Calculated properties

Formula & Space group & Method & Density of states at the Fermi level [per eV per atom] \\
\hline
tetragonal Ta$_4$W$_3$Cr & P4/mmm, tetragonal & r2SCAN & 0.73 \\